Simulation summary

formula; space group; case; functional; calculated band gap [eV]
tin cadmium sulfide Sn2CdS3; I4/mmm; -; HSE06; 0.00
La2TiN2Se2; I4/mmm; -; HSE06; 0.99
C7H10O5; P1; at 3 GPa; PBEsol+D3(BJ); 4.48
CO2; P42/mnm; at 1 GPa; DD-r2SCANH; 11.76
LiCoC4O4; P-43m; at 8 GPa; HSE06; 5.63
Ga2AlPS3; Cm; -; HSE06; 2.22
Sr2Ca2Sn3GeN4; Pm; -; HISS; 0.00
Au3PO4; P-43m; -; vdW-DF2; 0.00